DFT results

[transition-state theory on rev-vdW-DF2//r2SCAN+rVV10] amorphous SiO2 with 4.1 OH per nm², reaction O-H* + benzaldehyde → O-(benzaldehyde·H)*, 1.45 nm² cell, gas at 10 Pa (remark: this method missed its lab check on sticking probabilities; one patch of a glass that a learned potential made; the product can fall back, so it assumes a further step that takes 1 s; the slab has a lower form): log10 of the net turnover frequency in s⁻¹ at 150 °C, neglecting competing reactions = -7.3, log10 of the net turnover frequency in s⁻¹ at 250 °C, neglecting competing reactions = -8.7, log10 of the net turnover frequency in s⁻¹ at 350 °C, neglecting competing reactions = -9.8, log10 of the net turnover frequency in s⁻¹ at 450 °C, neglecting competing reactions = -10.5
[transition-state theory on r2SCAN+rVV10] amorphous Al2O3 with 7.2 OH per nm², reaction OH* + aniline → NHPh* + H2O, 1.11 nm² cell, gas at 10 Pa (remark: this method missed its lab check on sticking probabilities; one patch of a glass that a learned potential made; the slab has a lower form): log10 of the net turnover frequency in s⁻¹ at 150 °C, neglecting competing reactions = -4.6, log10 of the net turnover frequency in s⁻¹ at 250 °C, neglecting competing reactions = -2.4, log10 of the net turnover frequency in s⁻¹ at 350 °C, neglecting competing reactions = -2.2, log10 of the net turnover frequency in s⁻¹ at 450 °C, neglecting competing reactions = -2.0